Computed values

GeSi5N8 (space group Pm), +3% biaxial strain in the (010) plane, other dimensions held by GFN1-xTB (tight binding) -> E(ε) − E(0) 26.89 meV atom⁻¹, ⟨σ∥⟩ (tension positive) 11.68 GPa
CuW (space group P4/mmm), -3% (001) biaxial strain by rev-vdW-DF2 (remark: doubtful) -> E(ε) − E(0) 21.59 meV atom⁻¹